First-principles data

EAM (force field) gives TaPd (P4/nmm) (-1.5% biaxial strain in the (001) plane) (remark: doubtful: it relaxed to a cell whose proportions differ from the given one's by over 8%) a lowest optical-branch frequency at the BZ center (negative for an imaginary mode) of 113.5 cm-1.
r²SCAN gives Mn$_{3}$Ni$_{2}$ (P4/mmm, no. 123) (remark: doubtful) a lowest optical-branch frequency at the BZ center (negative for an imaginary mode) of 86.25 cm-1.